Simulation summary

When the reaction AsH3(g) + Cl* → AsH2* + HCl(g) (exchange with a surface group; the two bonds swap partners) at a surface Si atom on Cl-covered Si(110) (1.25 nm² cell) is calculated with HSE06-D3(BJ)//r2SCAN+rVV10 (remark: not checked against measurements; includes a rearrangement after desorption; includes the strain of a crowded layer), the overall activation energy (maximum energy increase from any state to any later state, including desorption) is 3.12 eV.
We ran r2SCAN on r2SCAN+rVV10 geometries on a C atom (bonded to 2 C and N) of intact adsorbed aniline on am-Al2O3 with a surface OH concentration of 7.2 per nm² (adsorbed at an areal density of 0.90/nm²) (remark: one small patch, and a learned potential made the glass; the surface is metastable, as it has a lower form) and found that its atoms-in-molecules (AIM) charge on C in the ground state is 0.20 e, its QTAIM charge of C in the presence of the core hole, including the hole's charge is -0.87 e and its Bader electrons gained by the adsorbate upon core-hole creation (overestimates the charge transfer) is 0.09.